We ran RPBE on rescaled r2SCAN geometries on Ar bound to the Si vacancy in cubic Mo<sub>3</sub>Si (trimolybdenum silicide) (Pm-3n, no. 223) (Ar in 12-fold Mo coordination) (remark: not checked against measurements; the small cell strains the interstitial, raising its energy) and found that its binding energy of interstitial Ar to the vacancy (positive if they attract, without zero-point energy) is 6.36 eV and its binding energy of interstitial Ar to the vacancy (positive if they attract, with zero-point energy from r2SCAN) is 6.41 eV.